First-principles data

* 2H-Al3GaN4 (thickness 20 µm, doping 4e15 cm⁻³): PBE electron-phonon scattering with PBE bands corrected to HSE06, in an energy-diffusion equation electron drift speed at breakdown 0.817 10⁷ cm/s
* 20 µm of 3C-BN, doped to 2e15 cm⁻³: PBE electron-phonon scattering with PBE bands corrected to HSE06, in an energy-diffusion equation electron drift speed at breakdown 1.64 10⁷ cm/s
* 10 µm of 3C-SiC, doped to 5e15 cm⁻³: PBE electron-phonon scattering with PBE bands corrected to HSE06, in an energy-diffusion equation electron drift speed at breakdown 1.44 10⁷ cm/s